Computed values

compound  system  functional  carbon-13 contact hyperfine coupling [MHz]  anisotropic ¹³C HFC A$_{aniso}$ (A∥ = A$_{iso}$ + 2A_aniso) [MHz]  N↑ − N↓ in the atom's Voronoi cell [electrons]
cubic diamond (C)  O–O complex (O$_{\mathrm{C}}$–O$_{\mathrm{C}}$), charge -1, spin 1/2, about Cs symmetry, nucleus: C with 4 C at 1.53 to 1.55 Å, 2.33 Å from the atom with the most spin, mean of 2 alike  DD-PBE0 on HSE06 geometries  41.0  3.83  0.034
4H-SiC  S dopant on a C site, 4H polytype, charge +1, spin 1/2, on the hexagonal site of C, about Cs symmetry, nucleus: C with 4 Si at 1.88 to 1.89 Å, 3.56 Å from the atom with the most spin, mean of 2 alike  DD-PBE0 on HSE06 geometries  24.6  0.18  0.004